{"formula": "lanthanum yttrium lutetium oxide LaY2LuO6", "sg": "P3m1, no. 156", "case": "-1.5% biaxial strain in the (0001) plane, other dimensions held", "xc": "r2SCAN meta-GGA", "E(ε) − E(0) [meV/atom]": 7.931, "average in-plane normal stress (+ tensile, − compressive) [GPa]": -6.255}